## trigonal YGaN2 (P3m1)
PBEsol results
CBM effective mass: 0.14 m0

## hexagonal GeSi4C7 (P-6)
GFN1-xTB (tight binding) results
remark: doubtful: it relaxed to a cell whose proportions differ from the given one's by over 8%
CBM effective mass: 0.34 m0

## monoclinic ordered Sn1.5Ge0.5SiN4 (Pm)
revPBE+D3(BJ) results
CBM effective mass: 0.24 m0

## Mg2CdZnTe4 (P1)
PBE results
CBM effective mass: 0.12 m0